Calculated properties

Task: estimate the DFT-HSE06 result for Sr incorporated on the Ca sublattice (Sr_Ca) (site 3 of 3) in Ca3Gd4O9 (space group R3) (site fraction 1/6).
Answer: calculated largest eigenvalue gap in the neighborhood of the Fermi level 4.962 eV, calculated highest occupied to lowest unoccupied eigenvalue gap 4.962 eV, net spin magnetisation per cell 56 Bohr magnetons and maximum atom-resolved spin moment 6.918 Bohr magnetons

Q: What does DFT-r2SCAN give for a neutral missing Ge atom (v_Ge) (site 6 of 6) in SnSi2Ge3 (space group Pmm2) (24 atoms per supercell, pure elements as reference)?
A: The defect formation enthalpy ΔH_f is 2.7 eV.

Q: What does DFT-PBEsol give for a neutral Ga vacancy (4-fold site) in Sr2Pt4Ga3As (space group C222) (30-atom cell, from the pure elements)?
A: The defect formation enthalpy ΔH_f is 1.1 eV.

Q: What does DFT-HSE06 give for Al incorporated on the Mg sublattice (Al_Mg) (next to 3 Ca, 1 Mg and 12 Zn) in CaMg3Zn8 (space group Cm) (site fraction 1/9)?
A: The near-Fermi-level density of states (DOS, window half-width ≈ 0.4 eV) is 0.268 states/eV per atom.

Task: estimate the MACE-MPA-0 (machine-learned potential) result for neutral Al on the Co site (Al_Co) (site 2 of 3) in NbCoAl (space group Amm2) (36 atoms per supercell, pure elements as reference).
Answer: defect formation enthalpy ΔH_f 0.5 eV

Q: What does r2SCAN+rVV10 give for P incorporated on the Sb sublattice (P_Sb) in Sb2Se2Te (space group R-3m) (site fraction 1/14)?
A: The substitutional energy is 0.7 eV.

Q: What does DFT-PBEsol give for Cs2SrSn2S4 (space group C2/m)?
A: The calculated minimum direct band gap is 1.001 eV.

Q: What does DFT-r2SCAN give for Lu incorporated on the Y sublattice (Lu_Y) in YPt2Ni3 (space group P6/mmm) (site fraction 1/6)?
A: The near-Fermi-level density of states (DOS, window half-width ≈ 0.4 eV) is 0.787 states/eV per atom.

Q: What does DFT-r2SCAN give for double perovskite La2NiPtO6?
A: The minimum nearest-neighbour distance is 2.030 Å.

Q: What does DFT-HSE06 give for SrSn5Te6 (space group C2/m)?
A: The calculated largest eigenvalue gap in the neighborhood of the Fermi level is 0.743 eV and the calculated highest occupied to lowest unoccupied eigenvalue gap is 0.743 eV.

Task: estimate the HISS result for the (1 1 0) Rh2CoAl3 surface (space group P4/mmm) (8.3 Å thin film) (remark: doubtful: it includes the strain energy of another functional's geometry).
Answer: surface energy γ 2.2 J/m2

Q: What does HSE12s give for Mo3N2 (space group R-3m)?
A: The near-Fermi-level density of states (DOS, window half-width ≈ 0.2 eV) is 0.429 states/eV per atom.

Task: estimate the DFT-PBEsol result for Re incorporated on the Pt sublattice (Re_Pt) in PtCu3 (space group Pm-3m) (site fraction 1/8).
Answer: substitutional energy 2.6 eV

Q: What does rMS-RPBEl give for the (1 0 0) CaPd2PAs surface (space group I4mm) (4.2 Å thin film) (remark: doubtful: it includes the strain energy of another functional's geometry)?
A: The surface energy γ is 0.8 J/m2.

Task: estimate the mBEEF result for the (1 1 0) AgAl3 surface (space group P4/nmm) (6.1 Å thin film).
Answer: work function Φ 4.6 eV

Task: estimate the DFT-PBEsol result for a neutral missing Cl atom (v_Cl) (site 3 of 3) in Y4AlCl5 (space group P-1) (30 atoms per supercell, pure elements as reference).
Answer: defect formation enthalpy ΔH_f 4.3 eV

Task: estimate the vdW-DF result for LaYAuSi3 (space group Fmmm).
Answer: near-Fermi-level density of states (DOS, window half-width ≈ 0.4 eV) 0.357 states/eV per atom

Q: What does DFT-r2SCAN give for Hg incorporated on the In sublattice (Hg_In) (site 1 of 3) in In6GaAs7 (space group I-4m2) (site fraction 1/12)?
A: The cell parameter a is 4.255 Å, the c is 42.69 Å, the ⟨d_NN⟩ (dopant site, 4-fold coordination) is 2.637 Å and the relative change in volume per atom is -0.137 %.

Task: estimate the HSE03 result for the (0 1 0) HfGeN2O surface (space group Cc) (6.2 Å thin film) (remark: doubtful: the cells may differ in a second way, such as a distortion that only some of them made, so their differences needn't come from the stated change).
Answer: ionization potential (IP) 6.1 eV

Q: What does HSE12 give for Pb3SnSe2Te2 (space group P4mm)?
A: The calculated largest eigenvalue gap in the neighborhood of the Fermi level is 0.372 eV and the calculated highest occupied to lowest unoccupied eigenvalue gap is 0.372 eV.

Task: estimate the DFT (LDA) result for Co3GaGe2 (space group P6/mmm).
Answer: near-Fermi-level density of states (DOS, window half-width ≈ 0.4 eV) 0.984 states/eV per atom, spin polarization around the Fermi energy -18.85 % and maximum atom-resolved spin moment 0.179 Bohr magnetons

Task: estimate the DFT-HSE06 result for AgSn (space group I4/m).
Answer: near-Fermi-level density of states (DOS, window half-width ≈ 0.2 eV) 0.316 states/eV per atom

Task: estimate the DFT (LDA) result for a neutral missing P atom (v_P) (site 3 of 3) in Ga7AlP6As2 (space group Cmm2) (supercell of 32 atoms).
Answer: calculated largest eigenvalue gap in the neighborhood of the Fermi level 0.203 eV and calculated highest occupied to lowest unoccupied eigenvalue gap 0.000 eV

Task: estimate the DFT-r2SCAN result for a neutral missing Fe atom (v_Fe) in ScRuFe2C (space group P4/mmm) (supercell of 30 atoms).
Answer: near-Fermi-level density of states (DOS, window half-width ≈ 0.4 eV) 0.695 states/eV per atom, spin polarization around the Fermi energy -49.45 %, net spin magnetisation per cell 19.74 Bohr magnetons and maximum atom-resolved spin moment 2.333 Bohr magnetons

Task: estimate the DFT-r2SCAN result for the neutral O interstitial (O_i) in YFe4Ni8 (space group C2/m) (supercell of 26 atoms).
Answer: displacement d_max of the most displaced host atom 0.506 Å

Task: estimate the DFT-PBEsol result for SrPd4In6 (space group I-42m).
Answer: compression modulus 87 GPa

Q: What does HSE12 give for the (010) surface of Sc2InAl2N5 (space group Imm2) (6.6 Å film)?
A: The calculated E_g is 3.1 eV.

Task: estimate the HISS result for the (1 1 0) MnCo4Al5 surface (space group P4/mmm) (8.0 Å thin film).
Answer: total magnetic moment per atom 0.9 μB/atom

Task: estimate the DFT-PBEsol result for the (1 0 0) Zr2TiN surface (space group Immm) (8.2 Å thin film).
Answer: surface energy γ 2.4 J/m2

Task: estimate the r2SCAN+D3(BJ)-ATM result for the (0 0 1) Sr3AgIn surface (space group Cmcm) (11.3 Å thin film).
Answer: work function Φ 2.9 eV

Task: estimate the HSE06+D3(BJ) result for a sheet of TiCl3 (space group C2/c) (layer count 1).
Answer: total magnetic moment per atom 0.2 μB/atom

Task: estimate the rVV10 result for neutral Nb on the Ru site (Nb_Ru) (8-fold site) in Nb2Ru3Al (space group P4/mmm) (24 atoms per supercell, pure elements as reference).
Answer: defect formation enthalpy ΔH_f -0.2 eV